Calculated properties

crystal & space group & case & functional & remark & H − H(P63/mmc) [meV atom⁻¹] \\
\hline
GaN & Fmm2, no. 42 & 1.5 GPa & r²SCAN+rVV10 & - & -66.86 \\
SiO$_{2}$ & P6$_{2}$22, no. 180 & 4 GPa & non-SCC DFTB (tight binding) & - & -104.5 \\
CuO & P6$_{3}$mc, no. 186 & 2.5 GPa & MACE-MPA-0 (machine-learned potential) & - & -99.95 \\
NaS & Fm$\bar{3}$m, no. 225 & 6 GPa & GGA-PBEsol & doubtful: it includes the strain energy of another functional's geometry & 573.2 \\
HfN & P$\bar{6}$m2, no. 187 & 5 GPa & r²SCAN & doubtful: it includes the strain energy of another functional's geometry & 398.4 \\
NiAs-type AlP & P63/mmc & at 2 GPa, started as NiAs type & PET-OMat-S (machine-learned potential) & doubtful: it includes the strain energy of another functional's geometry & -377.0 \\
2H-GaP & - & 1.5 GPa & r²SCAN+rVV10 & - & -527.1 \\